DFT results

Q: What does PBEsol give for K2TlBi3S6 [C2/m] (remark: doubtful: it relaxed to a cell whose proportions differ from the given one's by over 8%)?
A: The hole mass (harmonic mean over directions) is 0.488 m_e, the shear modulus (Hill average) is 24.41 GPa, the Young's modulus (Hill average) is 61.75 GPa, the highest zone-centre vibration of the computed cell is 246.3 cm⁻¹, the energy of mixing from TlBiS2 and KBiS2 in the R-3m structure is -1.777 meV/atom and the Poisson's ratio (Hill average) is 0.265.

Task: estimate the PBE result for the (100) surface of WGeSi [I4mm] (4.9 Å film).
Answer: mean distance to the nearest neighbour 2.529 Å, distance between the film's outermost nuclei 3.620 Å and shortest distance between two atoms 2.423 Å

Q: What does PBE give for iodine incorporated on the sulfur sublattice in a sheet of HfSSe (with 14.3% iodine) (remark: doubtful)?
A: The work function is 4.7 eV.

Q: What does PBEsol give for Mn3Sn [P63/mmc] (remark: doubtful)?
A: The density of states within about 0.2 eV of the Fermi level is 0.962 states/eV per atom and the spin polarisation near the Fermi level is 17.77 %.